Calculated properties

We ran HSE06 on a V_O–H complex near the o-Hf0.5Zr0.5O2(100)/a-SiO2 interface (at a depth of 5.7 Å in amorphous SiO2 from interface 1) (remark: one site in one model; the passivant doesn't stay bonded at the defect; includes a wider rearrangement of the stack; this method missed its lab check) and found that its trap energy above the o-Hf0.5Zr0.5O2 valence band maximum, +3/+1 transition is 2.24 eV.

We ran binary-encounter-Bethe (BEB) theory on G0W0 levels//ωB97X-D3(BJ) on gaseous GaH2 (name: gallium dihydride) (remark: not checked against measurements) and found that its incident electron energy at maximum ionization cross section is 62 eV.

We ran r2SCAN+rVV10//rev-vdW-DF2 on the reaction CH2N* → HCN* + H* on Al/Cu-terminated η2-CuAl(001) (axes b < c < a) (remark: not checked against measurements) and found that its reaction energy with each species adsorbed separately is 0.72 eV.

We ran r²SCAN on Zn at the Σ5 (210)[001] symmetric tilt grain boundary in bcc W (substituting for W 1.0 Å from the boundary plane, one solute atom per 0.90 nm²) (remark: this method missed its lab check) and found that its impurity segregation energy with respect to the substitutional position in bulk W (negative = attractive) is -0.70 eV.

When the homogeneous gas-phase protolytic reaction between IrCl(CO)3 and HI producing IrI(CO)3 and HCl is calculated with ωB97X-D3(BJ), the entropy of reaction at 298 K and 1 bar is -5.2 J/(mol K) and the ZPE correction to ΔH_rxn is 2.2 kJ/mol.

We ran PBEsol on the band of the bend of OH bonded to Si (mixed with the Si-O stretch of OH bonded to Si; motion of the slab's own bonds; the lower in wavenumber of 2 such; 2 modes per cell) at the reacting site before the step O-HfCl3* + Me2NNH2 → O-HfCl2(NHNMe2)* + HCl (earlier: HfCl4 binds at O-H and loses Cl as HCl) on α-cristobalite SiO2(101) with 4.9 single silanols per nm² (1.6 nm² cell) (remark: not checked against measurements; less sure, as it couples to atoms that were held; rough, from few k-points) and found that its in-plane infrared intensity Ix + Iy per cell is 370 km/mol.

We ran HSE06 on a Zn_i center in β-Si3N4 (charge state q = 0) and found that its Zn–N interatomic distance (3 closest N neighbours) is 2.56 angstrom and its Zn–Si interatomic distance (3 closest Si neighbours) is 2.71 angstrom.

When NH3-promoted Si–O hydrolysis in water of Si(CH3)2(OH)-OSi(OH)3 (a cluster model of low-k organosilicate glass) (3 additional explicit water molecules, 1 M etchant, associative mechanism) is calculated with ωB97M-V/C-PCM//B3LYP-D4 (remark: this method missed its lab check), the ΔG of the reactant complex vs. separated reactants (25 °C) is 10.6 kJ/mol, the Gibbs energy of the addition intermediate at 25 °C measured from the isolated reactants is 70.7 kJ/mol, the Gibbs free energy of TS2 (Si–O bond cleavage) relative to the separated reactants at 25 °C is 92.7 kJ/mol and the Gibbs energy ΔG of the post-reactive complex relative to the reactants at infinite separation (25 °C) is 34.4 kJ/mol.